| formula | symmetry | case | method | remark | result |
|---|---|---|---|---|---|
| F adsorbed on Si-terminated TaSi2(10-12) | - | F adlayer at 4.9 at./nm² (5 at./cell), energetically preferred site of the most weakly held atom, rest of the layer still on the surface | rev-vdW-DF2 | - | maximum displacement d_max of any host atom in response to all F in the supercell 0.43 angstrom; substrate deformation energy per supercell caused by all its F atoms 0.71 eV |
| cubic Sc2O3 | Ia-3 | vacancy of Sc, on the Sc site with 6 O neighbours at a mean 2.12 Å, net spin 1 μB at charge 0 and 0 μB at charge -1 | DFT (r2SCAN) | one charge is never the lowest (negative U); such energies were too low in their lab check | Eem for electron capture at q = 0 (vertical, if radiative) 1.83 eV; vertical excitation energy from the defect level to the CBM, initial charge state -1 4.27 eV; vertical optical emission energy, defect to valence band, charge -1 before capture 0.16 eV; optical ionization energy (vertical) for hole detrapping from charge 0 2.61 eV |
| 4H-carborundum | - | S_Si defect, 4H host, defect with charge 0 and Cs point-group symmetry | PBEsol at r2SCAN's lattice | - | ⟨d(S–C)⟩ over 3 C neighbors of the defect S 1.809 angstrom |
| a-In–Ga–Zn–O with cation ratio In:Ga:Zn = 2:1:1 | - | O atom (neighbours In at 2.07 Å (which has 4 O), In at 2.16 Å (5 O), In at 2.20 Å (5 O), In at 2.30 Å (4 O); 2.46 Å from the defect) at an O vacancy holding two H (charge 0; as two H on metals; the missing O was bonded to 3 In; nearest metals In at 1.9 Å, In at 2.1 Å, In at 2.3 Å, In at 3.1 Å and Ga at 3.4 Å) | HSE06 ΔSCF on r2SCAN geometries | not checked against measurements; a learned potential made the glass | O 1s binding energy relative to the average for oxygen in the defect-free film 0.02 eV |
| OsAl | Pm-3m | Mo_Al defect | DFT (r2SCAN) | - | QTAIM atomic charge q(Mo) 1.07 e; Mo site moment, m(Mo) 0 μ_B; Ω_rel 3.6 Å³; nearest Mo–Os separation 2.61 angstrom; nearest Mo–Al separation 3.01 angstrom |
| F-43m phase of AlAs with C-for-Al substitution at 6.25% of the Al positions (doping level 1.4×10²¹ cm⁻³) | - | neutral dopants arranged periodically, fixed undoped r2SCAN cell, without spin-orbit interaction | TASK on r2SCAN geometries | not checked against measurements | dopant-induced energy shift of the lowest level arising from conduction-band-edge splitting in the majority-spin channel -0.100 eV; spectral weight of the lowest majority-spin level of the split conduction band minimum 89 %; change in energy on doping of the second-lowest component of the split majority-spin conduction band edge 1.274 eV; spectral weight of the second-lowest level into which the conduction band edge splits, majority spin 9 % |
| pristine β-Si3N4(0001) | - | O atom (bonded to C; O-C 1.16 Å) of intact adsorbed dicobalt hexacarbonyl tert-butylacetylene, 0.67 nm⁻² coverage | PBEsol ΔSCF on r2SCAN+rVV10 geometries | not checked against measurements; the surface is metastable, as it has a lower form; partly dissociated, with a bond stretched by over 18%; at best metastable, as a reacted form is lower; a bond of the surface opens | core-level O 1s binding-energy shift (relative to O bonded to C in gaseous CCTBA) -1.86 eV |
| SiOₓ glass (x = 1.5, simulated as Si44O66) | - | one NH3 molecule, at one cell's bottleneck, in a ring of 9 Si and 6 O atoms, centred 1.85 Å from the nearest atom of the undisturbed glass, closest contact H to O 1.90 Å | PBE0-D3(BJ) on r2SCAN+rVV10 geometries | not checked against measurements; the glass is a bond-switching model; for the intact gas, which may also react with the glass | energy barrier for permeation from the gas phase to the highest saddle point on the most favourable path through the glass 0.85 eV; Ea for diffusion (highest transition state on the easiest route through the glass vs. the most stable site) 1.48 eV |
| RuSi | Pm-3m | Hf on Ru's site | RPBE on r2SCAN geometries | not checked against measurements; may not be converged with the cell's size | dissolution energy of Hf with elemental bulk Hf and Ru as reference states 2.24 eV |
| SiH3CH3 adsorbed on Co/Si-terminated CoSi(100) precovered with 1.9 (EtCp) per nm² | - | 1.56 nm² cell | RPBE//rev-vdW-DF2 | the same calculation in rev-vdW-DF2 missed its lab check on clean surfaces; it may split as it lands | adsorption energy, with more negative values meaning stronger binding -0.25 eV |
| wurtzite aluminium nitride | - | (Si_Al–O_N) defect complex, charge -1, spin 1/2, about Cs symmetry, nucleus: Al with 4 N at 1.86 to 1.89 Å, 3.04 Å from the atom with the most spin, mean of 2 alike | PBEsol on HSE06 geometries | the isotropic part lacks core polarization | a_iso(²⁷Al) 26.8 MHz; ²⁷Al anisotropic hyperfine constant b (A∥ = a + 2b) 0.94 MHz |
| Ge on Si's site near the interface of SiO2 on Si0.5Ge0.5(001) strained to Si | - | d = 2.2 Å from interface 1 into a-SiO2, local coordination 4 × O | hybrid DFT (HSE06) | one site in one model; shallow levels aren't counted | charge state stable throughout the band gap of Si0.5Ge0.5 0.00 e |
| CsCl-type RhAl, Σ3 (111)[1-10] symmetric tilt GB | - | stretched perpendicular to the GB plane at 0 K, in-plane lattice parameters fixed, bicrystal of 28 sites, 4.2 Å minimum width, GBs 12 Å apart, energy cutoff of 450 eV, strain measured from the undoped bicrystal length, tension taken as positive | DFT (PBEsol) | not fully relaxed | normal stress σn (ε = 15%) 9.6 GPa |
| the reaction MoCp(CO)2(NO)(g) + 7/2 O3(g) → Mo(s) + 4 CO2(g) + 3 CO(g) + 1/2 N2(g) + 5/2 H2O(g) | - | - | ωB97M(2) with measured sublimation enthalpies | the same calculation in ωB97M-V missed its lab check | heat of reaction at 298 K (ΔH) -29.48 eV |
| alpha-cristobalite SiO2 (101) surface carrying 4.9 × 10¹⁴ single silanols/cm² | - | band of the O-H stretch of hydrogen-bonded OH bonded to Si (the lower in wavenumber of 2 such; one mode per cell) at the reacting site after the step O-H* + SiMe3(OMe) → O-SiMe2(OMe)* + CH4, cell area 1.6 nm² | r2SCAN+rVV10 | such values missed their lab check in r2SCAN+rVV10; the product may have lower forms | harmonic frequency 3427 1/cm; harmonic wavenumber ν̃ of the deuterated analogue (D instead of H) 2498 1/cm |
| individual Si atom on the (211) surface of W | - | - | transition-state theory on PBEsol | the same calculation in r2SCAN+rVV10 missed its lab check on barriers; the prefactor is assumed, and may be tenfold off | exchange rate per path with a surface atom at 25 °C 6.2e-27 s⁻¹; exchange rate per path with a surface atom at 100 °C 4.1e-19 s⁻¹; exchange rate per path with a surface atom at 250 °C 3.3e-10 s⁻¹; exchange rate per path with a surface atom at 400 °C 2.9e-05 s⁻¹ |
| Ru(10-10) slab, initially bare, with F surface coverage of 13.1 atoms per square nanometre | - | 0.92 nm² surface cell | r2SCAN+rVV10 | from a provisional projection; r2SCAN+rVV10's magnetism here may be an artefact | average back-bond ICOHP to Ru before surface modification (bonds that stay intact, surface Ru that receives 1 added F) -1.56 eV; ICOHP_avg,after of retained Ru–Ru back bonds for surface Ru coordinated by 1 added F -1.52 eV |
| a-In-Zn-O (cation ratio In:Zn = 1:2) | - | Zn atom (neighbours O at 1.94, 2.04 and 2.05 Å; H at 1.61 Å; nearest metal Zn at 3.05 Å; 1.61 Å from the defect) at two interstitial H from a split H2 (charge 0; as one H on metal and a hydroxyl; the metals nearest to either H are Zn at 1.6 Å, Zn at 2.4 Å, Zn at 2.4 Å, Zn at 2.5 Å and In at 2.6 Å) | HSE06 on r2SCAN geometries | such values missed their lab check; a learned potential made the glass | electric quadrupole interaction constant C_Q(⁶⁷Zn) -18.9 MHz; electric field gradient asymmetry parameter 0.62 |
| ZB gallium monoarsenide | - | (v_As–Si_As) defect complex, charge -1, spin 1/2, about C1 symmetry, nucleus: Ga with 4 As at 2.44 to 2.46 Å, 4.12 Å from the atom with the most spin | PBEsol on HSE06 geometries | this charge is never the stable one; the isotropic part lacks core polarization | gallium-69 contact hyperfine constant 154 MHz; Ga-69 dipolar hyperfine constant A_dip (A∥ = A_iso + 2A_dip) 5.10 MHz |
| clean Ge(100)-p(2×2) with buckled dimers | - | C atom (bonded to H, N and 2 C; one of 2 alike) of intact adsorbed SiH3(NiPr2), 0.78 nm⁻² coverage | PBEsol ΔSCF on r2SCAN+rVV10 geometries | its lab check passed, but had no case like this | binding energy Eb of the carbon 1s level with respect to the vacuum level of the surface without adsorbates (calibrated to one measured line) 291.01 eV |
| chlorine-passivated Si0.5Ge0.5(100)-2×1 surface (one Cl on each dimer atom) | - | C atom (bonded to H, N and C; one of 2 alike) of intact adsorbed pyridine, 0.82 nm⁻² coverage | HSE06 ΔSCF on r2SCAN+rVV10 geometries | not checked against measurements; one random arrangement of the alloy; a bond of the surface opens; less sure, as electrons probably drifted into a level that the hole pulls down | C 1s core-level shift relative to C bound to H, N and C in pyridine vapour 0.61 eV |
| HfF4(100) | - | ligand transfer F* + Sn(acac)2 → acac* + SnF(acac), which hands acac to a top Hf atom (originally bonded to 6 F), 1.52 nm² cell | ωB97M-V//r2SCAN+rVV10 | not checked against measurements | energy of the most stable bound state found, relative to the separated reactants -3.27 eV; reaction energy from the deepest bound state found to the separated products 1.86 eV |
| pristine Ta(110) | - | surface Ta atom (bonded to 10 Ta, and to N of the adsorbate; 0.3 Å above the adsorbate-free surface's top heavy atom) beside intact adsorbed SiMe3(NMe2), 0.81 nm⁻² coverage | r2SCAN+rVV10 | - | smallest bonded Ta–Ta distance 2.84 angstrom; longest Ta–Ta bond 3.46 angstrom; length of the Ta-N bond to the adsorbed species 2.39 angstrom |
| a-In-Ga-O (cation ratio In:Ga = 3:1) | - | O atom (bonded to 2 In and 1 Ga; 3.19 Å from the defect) at an O vacancy holding two H (charge 0; as two H on metals; the missing O was bonded to 2 In and 2 Ga; nearest metals Ga at 1.8 Å, In at 2.3 Å, Ga at 2.5 Å, In at 2.6 Å and Ga at 3.5 Å) | LAK on r2SCAN geometries | such values missed their lab check; a learned potential made the glass | ¹⁷O QCC (C_Q) 6.00 MHz |
| elementary step SiH3Cl* → SiH2Cl* + H* on CoSi2(111) (Si termination) with CH2CHCH2 pre-adsorbed at 6.3 per nm² | - | surface cell area 1.12 nm² | harmonic transition-state theory on r2SCAN+rVV10//rev-vdW-DF2 | the same calculation in rev-vdW-DF2 missed its lab check on clean surfaces' barriers; the barrier may be too high, as the path starts above the reactants' lowest state; the surface itself rearranges; the layer rearranges into a higher form than its reference, and a lower one may exist; the search may have missed a lower arrangement of the layer; a lower path may have been missed; DFT didn't follow the whole path | log10 of the reactive sticking probability at 300 °C, assuming no blocking by the layer -19.0 |
| diamond cubic elemental silicon | Fd-3m | (Sb_Si–Pt_Si) defect complex, charge 0, spin 1/2, about Cs symmetry, nucleus: Si with 3 Si at 2.33 to 2.35 Å and 1 Sb at 2.53 Å, 4.07 Å from the atom with the most spin | hybrid DFT (HSE06) | the isotropic part lacks core polarization | smallest-magnitude principal value of the ²⁹Si hyperfine tensor -10.7 MHz; median-magnitude eigenvalue of A(²⁹Si) -11.1 MHz; silicon-29 hyperfine interaction along the principal axis of strongest coupling -23.2 MHz |
| monoclinic hafnium(IV) oxide | - | As_O defect, O site with CN = 3, charge q = +1, As off-site after optimization, akin to a close interstitial–vacancy pair | DFT (PBEsol) | - | As self-force constant along the softest principal axis 8.3 eV/Å²; intermediate principal on-site spring constant k_mid of arsenic 11.2 eV/Å²; As self-force constant along the stiffest principal axis 24.6 eV/Å² |
| the reaction AlHCl* → AlCl* + H* on Al-terminated D023-ZrAl3(110) | - | - | RPBE//rev-vdW-DF2 | this method puts whole depositions too far uphill | ΔE_rxn (species adsorbed separately) 0.09 eV |
| Si–Si bond scission in SiF3-Si(SiH3)(GeH3)2 (SiGe cluster model) by aqueous F⁻ | - | 3 additional explicit waters, etchant concentration 1 mol/L, associative mechanism, alternative to the lowest-energy path located | PBE0-D3(BJ)/SMD//B3LYP-D4 | this method missed its lab check; rough, as a constrained structure stands in for a saddle | Gibbs energy of activation at 25 °C taken as the largest increase from the reactants or any preceding minimum 51.1 kJ mol⁻¹ |
| BaTiO3 (perovskite, 8 f.u. cell, 4 La in place of Ba, 4 Al in place of Ti) | - | single special quasi-random cell, stress-free bulk, Cc | r2SCAN+rVV10 | not checked against measurements | O weight at the valence band maximum (VBM) 0.97; fraction of Ti character at the bottom of the conduction band 0.89; fraction of O character at the bottom of the conduction band 0.08 |
| elementary step Rh(CH2CHCH2)(CO)2* → Rh(CH2CHCH2)(CO)* + CO* on Rh(211) in the presence of 7.5 preadsorbed CO per nm² | - | surface cell area 1.07 nm² | harmonic transition-state theory on r2SCAN+rVV10//rev-vdW-DF2 | the same calculation in rev-vdW-DF2 missed its lab check on clean surfaces' barriers; the slab's lower magnetic state isn't used; may be too fast, as any rise to the separated fragments isn't counted | log10 of the reactive sticking probability at 300 °C, assuming no blocking by the layer 0.0 |
| In at the Mo(110)/TiN(111) coincidence interface with Ti-terminated TiN | - | Γ = 1/0.98 atoms/nm², 14:13 interface supercell, twisted by 0.8°, TiN lattice strained 0.2% and -2.7% | RPBE | the same calculation in r2SCAN missed its lab check; an idealized interface, with no sites tried inside the TiN | Rice-Wang change in cleavage work per impurity atom (negative when embrittling), impurity left on the TiN side of the cleaved interface -1.14 eV |